Computed values

| Crystal | Space group | System | Theory | Remark | Result |
|---|---|---|---|---|---|
| PrScO3 | Pnma | (121) surface | r²SCAN | - | surface formation energy 1.33 J/m² |
| V₄CoNi₃Cu₄ | P1̄ | - | r²SCAN | - | volume per atom 11.7 A^3/atom |
| (101)-oriented KNa₂NbS₄ surface | P4̄2₁c | against: InP | HSE06, as a correction to r²SCAN+rVV10 | about 1.8 eV more on a face of like energy | IP (HSE06) 4.85 eV; E_vac − EC (HSE06) 1.92 eV |
| RbZr₅Ta₂N₈ | R3̄m | - | r²SCAN | - | magnetic moment 0.00 μB/atom |